Simulation summary

F/a-HfO<sub>2</sub> at 6.7 F atoms nm⁻², surface Hf atom (bonded to 3 O and 4 F, and to N of the adsorbate; 2.6 Å below the adsorbate-free surface's top heavy atom) beside intact adsorbed Hf(NMe2)4, coverage 0.84 per nm² by r²SCAN ΔSCF on r²SCAN+rVV10 geometries (remark: its lab check passed, but had no case like this; one small patch, and a learned potential made the glass; the surface is metastable, as it has a lower form; less sure for a transition metal in a compound) -> Hf 4f7/2 relative binding energy (substrate line set to zero) 0.61 eV, initial-state component of the Hf 4f7/2 binding energy shift with respect to the substrate line 0.58 eV, Hf 4f7/2 final-state shift vs. the substrate line 0.03 eV